First-principles data

formula  space group  system  functional  result
LiHg2AlSe4  I-4  Zn substituting for Hg (site 1 of 2), 1 in 10  r²SCAN  lattice constant a 5.895 Å; lattice constant c 11.80 Å; mean distance from the doped site to its 4 nearest neighbours 2.475 Å; change in volume per atom -1.314 %
monoclinic TaAt4  C2/m, No. 12  substitutional Nb on the Ta site, x_Nb = 12.5%  HSE06+D3  lattice constant a 13.83 Å; lattice constant b 7.855 Å; lattice constant c 9.674 Å; mean distance from the doped site to its 7 nearest neighbours 2.932 Å; change in volume per atom -0.671 %
orthorhombic Cr3Pt5  Cmmm, No. 65  -  r²SCAN  lattice constant a 7.495 Å; lattice constant b 7.938 Å; lattice constant c 3.986 Å; density 15.84 g/cm³; mean distance to the nearest neighbour 2.685 Å; mean distance from Pt to its 12 nearest neighbours 2.763 Å
monoclinic In4Al2P3Sb3  Cm, No. 8  -  r²SCAN  lattice constant a 7.447 Å; lattice constant b 4.315 Å; lattice constant c 21.17 Å; density 4.743 g/cm³; mean distance to the nearest neighbour 2.555 Å; mean distance from Sb to its 4 nearest neighbours 2.736 Å